First-principles data

compound & space group & functional & remark & result \\
\hline
Mg₂Co₄GeO₈ & I4/mmm & a study of an altermagnet's splitting in HSE06 (with r2SCAN+U's k-mesh correction) & from a coarse k-mesh & mean AM spin splitting at the HSE06 level 0.069 eV \\
Rb₃BiF₆ & R3 & r2SCAN & - & total magnetic moment per atom 0.0 μB/atom \\
LiCdVF₆ & P-31c & r2SCAN+rVV10 & - & E_form -3.0 eV/atom \\
CuCo₂O₄ & I4₁/amd & r2SCAN+U & - & mass per unit volume 6.34 g/cm³; energy relative to competing phases 21 meV atom⁻¹ \\